Simulation summary

CS2 (P42/mnm), +2.25% biaxial strain in the (001) plane; HSE06+D3; mean electron effective mass: 1.51 m_e
RbTaP2O8 (C2/m), +1% uniaxial strain along [001]; PBEsol (remark: doubtful); mean electron effective mass: 1.20 m_e
rhombohedral selenium (R-3), at 3 GPa; rSCAN; mean electron effective mass: 0.31 m_e
MgY2SiO6 (R-3); MN12-SX; mean electron effective mass: 1.23 m_e
ordered Mg0.8Zn0.2S (R3m), +1.5% uniaxial strain along [11-20]; PBEsol; mean electron effective mass: 0.23 m_e
SiGe (P3m1); LDA; mean electron effective mass: 0.27 m_e
Li3PSe4 (Pmn21), -1.6% biaxial strain in the (010) plane; r2SCAN+D3(BJ) (remark: doubtful); mean electron effective mass: 0.68 m_e
Pb4Mg2Se5Te (P-3m1), -1.2% biaxial strain in the (11-20) plane; r2SCAN; mean electron effective mass: 0.26 m_e
NaSbTe2 (P1), P1 order with 58% unlike pairs; r2SCAN (remark: doubtful); mean electron effective mass: 0.30 m_e
Tl2NbO3F (I4mm), -1% uniaxial strain along [100]; r2SCAN (remark: doubtful); mean electron effective mass: 0.48 m_e
K3TeO3F3 (R3), -1.5% biaxial strain in the (0001) plane; PBEsol; mean electron effective mass: 0.77 m_e
SrCF (C2/m), -3% biaxial strain in the (001) plane; PBEsol; mean electron effective mass: 0.86 m_e
As2O3 (arsenic trioxide) (R3m), -1% uniaxial strain along [1-100]; GLLB-SC; mean electron effective mass: 0.46 m_e
double perovskite Sr2AlTaO6 (Fm-3m), +1.5% biaxial strain in the (110) plane; vdW-DF3-opt2; mean electron effective mass: 0.83 m_e
M-type LuTaO4 (C2/c); HSE06; mean electron effective mass: 1.43 m_e
C12H9NOS2 (P2_1/c), at 1 GPa; HSE06+D3; mean electron effective mass: 3.53 m_e